Within DFT-HSE06, the (101̄) face of ZrSe₂S [P2₁/m] (outermost layer S, subsurface 2 Se, from the bulk band edges) is found to have an E_vac − E_VBM of 5.8 eV. The (001) face of AgB₄O₆F [C2] (outermost layer O, subsurface BO, from the bulk band edges) was studied in DFT-r2SCAN, where its E_vac − E_VBM equals 6.3 eV.